First-principles data

According to PBEsol+D3(BJ), Ga4Te3Se (space group Pm, monoclinic) (+4.5% shear deformation between [100] and [010]) has an energy relative to the unstrained cell of 5.182 meV/atom and a shear stress of 1.375 GPa.

At the PET-MAD-S 1.6 (machine-learned potential) level, B2PAs (space group I-42d, tetragonal) (under uniaxial strain of -1.5% in the [110] direction) shows an energy relative to the unstrained cell of 2.907 meV/atom and a uniaxial stress, positive in tension of -5.039 GPa.

According to DFT-PBEsol, pyrite-type GeN2 (space group Pa-3) (+1.5% biaxial strain in the (001) plane, other dimensions held) has an energy relative to the unstrained cell of 7.333 meV/atom and a mean in-plane stress, positive in tension of 8.744 GPa.

At the rVV10 level, Sn3S2Se4 (space group P-3m1, trigonal) (biaxially strained by +4.5% in the (0001) plane) (remark: doubtful: it relaxed to a cell whose proportions differ from the given one's by over 8%) shows an energy relative to the unstrained cell of 28.09 meV/atom and a mean in-plane stress, positive in tension of 3.547 GPa.

According to MEAM (force field), PtCu3 (space group Pm-3m) (-1.2% biaxial strain in the (001) plane) has an energy relative to the unstrained cell of 1.627 meV/atom and a mean in-plane stress, positive in tension of -1.753 GPa.

At the GFN1-xTB (tight binding) level, GeSi3 (space group I-42d, tetragonal) (+3% [100] uniaxial strain, lateral dimensions fixed) shows an energy relative to the unstrained cell of 7.509 meV/atom and a uniaxial stress, positive in tension of 3.471 GPa.

According to CHGNet 0.3.0+D3(BJ) (machine-learned potential), 3R-molybdenum disulphide (biaxially strained by -1.6% in the (0001) plane) has an energy relative to the unstrained cell of 6.903 meV/atom and a mean in-plane stress, positive in tension of -3.748 GPa.

According to BEEF-vdW, SbNO (space group Cc, monoclinic) ((001) biaxial strain, ε_∥ = +1%, ε_⊥ = 0) has an energy relative to the unstrained cell of 0.445 meV/atom and a mean in-plane stress, positive in tension of 0.528 GPa.

At the DFT-PBEsol level, Mg2Cd3S4Se (space group Imm2, orthorhombic) (biaxially strained by -0.75% in the (001) plane) shows an energy relative to the unstrained cell of 0.406 meV/atom and a mean in-plane stress, positive in tension of -0.357 GPa.

At the DFT-PBEsol level, Rh2O3(II)-type gallium(III) oxide (biaxially strained by -0.5% in the (010) plane) shows an energy relative to the unstrained cell of 0.604 meV/atom and a mean in-plane stress, positive in tension of -2.054 GPa.

According to PET-OMat-S (machine-learned potential), Cu2HgSiSTe2Se (space group Cm) (+1.2% shear strain between [001] and [010]) has an energy relative to the unstrained cell of 0.249 meV/atom and a shear stress of 0.272 GPa.

According to PET-OMAD-S (machine-learned potential), Be3N2 (space group P63/mmc) (+2.4% biaxial strain in the (0001) plane) has an energy relative to the unstrained cell of 13.43 meV/atom and a mean in-plane stress, positive in tension of 12.61 GPa.

According to r2SCAN+SOC, tungsten triselenide (WSe3) (space group Pm-3m, cubic) (biaxially strained by +1.6% in the (001) plane) (remark: doubtful) has an energy relative to the unstrained cell of 7.350 meV/atom.

According to r2SCAN+D3(BJ), gamma-H4NBr (space group P4/nmm, tetragonal) (under uniaxial strain of +0.75% in the [100] direction) has an energy relative to the unstrained cell of 0.046 meV/atom and a uniaxial stress, positive in tension of 0.180 GPa.

At the rigid-ion Morse (force field) level, SnSiO4 (space group Cmmm, orthorhombic) (biaxially strained by -4.5% in the (001) plane) shows an energy relative to the unstrained cell of 67.77 meV/atom and a mean in-plane stress, positive in tension of -25.02 GPa.

According to DFT (r2SCAN), InBPSb (space group R3m, rhombohedral) (-1.5% [0001] uniaxial strain, lateral dimensions fixed) has an energy relative to the unstrained cell of 3.086 meV/atom and a uniaxial stress, positive in tension of -2.948 GPa.